DFT results

[HSE] oxygen interstitial near the interface between orthorhombic Hf₀.₅Zr₀.₅O₂(100) and amorphous SiO₂, 0.2 Å into the orthorhombic Hf0.5Zr0.5O2 from interface 1, bonded to 1 Hf + 2 Zr at charge +1, bonded to 1 Hf + 2 Zr at charge -2 (remark: one site in one model; the defect moves or rebonds away from this site; this method missed its lab check; includes rebonding): vertical +1 → 0 transition level above the valence band maximum of orthorhombic Hf₀.₅Zr₀.₅O₂ = 3.69 eV, Franck-Condon shift in the final state of the +1 → 0 charge transition = 1.89 eV, configuration coordinate displacement ΔQ for the +1/0 transition = 7.4 amu^½ Å
[HSE] an O vacancy near the interface of orthorhombic Hf0.5Zr0.5O2(100) on amorphous Al2O3, 5.1 Å into the amorphous Al2O3 from interface 2, at a site bonded to 3 Al (remark: one site in one model; a metastable level; this method missed its lab check; includes rebonding): vertical +1 → 0 transition level above the valence band maximum of orthorhombic Hf₀.₅Zr₀.₅O₂ = 4.79 eV, Franck-Condon shift in the final state of the +1 → 0 charge transition = 1.60 eV, vertical 0 → +1 transition level above the valence band maximum of orthorhombic Hf₀.₅Zr₀.₅O₂ = 0.96 eV, Franck-Condon shift in the final state of the 0 → +1 charge transition = 2.23 eV, configuration coordinate displacement ΔQ for the +1/0 transition = 4.6 amu^½ Å